First-principles data

## PtPdSi2 (space group No. 11)
MS2 results
remark: doubtful: it includes the strain energy of another functional's geometry
formation energy from the elements: -0.5 eV atom⁻¹

## RuRh (space group No. 10)
LDA results
remark: doubtful: it includes the strain energy of another functional's geometry
formation energy from the elements: 0.0 eV atom⁻¹

## Ti2Si3C3Sn2 (space group No. 160)
MACE-MPA-0 (machine-learned potential) results
formation energy from the elements: 0.2 eV atom⁻¹

## FePtP (space group No. 189)
AM05 results
remark: doubtful: it includes the strain energy of another functional's geometry
formation energy from the elements: -0.2 eV atom⁻¹

## ZnMnSSe (space group No. 160)
PET-OMat-S (machine-learned potential) results
remark: not the ground state
formation energy from the elements: -0.4 eV atom⁻¹

## TaVN2 (space group P3m1)
PET-OMAD-S (machine-learned potential) results
formation energy from the elements: -1.0 eV atom⁻¹

## TaWB4 (space group No. 187)
optB86b-vdW results
remark: doubtful: it includes the strain energy of another functional's geometry
formation energy from the elements: -0.5 eV atom⁻¹

## AlBNAs (space group No. 187)
rVV10 results
remark: doubtful: it relaxed to a cell whose proportions differ from the given one's by over 8%
formation energy from the elements: -0.3 eV atom⁻¹